First-principles data

r2SCAN+rVV10 predicts that C3H5N9O4 [P2_1/m, monoclinic] has an E_hull of 487 meV per atom, an atomization energy per atom of 4.35 eV/atom and a volumetric mass density of 1.99 g/cm3.